DFT results

Task: estimate the DFT (r2SCAN) result for TmBi2O4Br (space group P4/mmm, no. 123) (-1.5% (001) biaxial strain).
Answer: DOS near EF (about ±0.2 eV) 0.643 states/eV per atom, spin polarisation in the vicinity of the Fermi level -100 %, maximum spin magnetic moment on a single atom 1.918 Bohr magnetons, E(ε) − E(0) 5.922 meV/atom and mean in-plane stress (negative in compression) -3.791 GPa

Task: estimate the BEEF-vdW result for Ca4O3 (space group P-43m).
Answer: formation energy per atom -2.42 eV per atom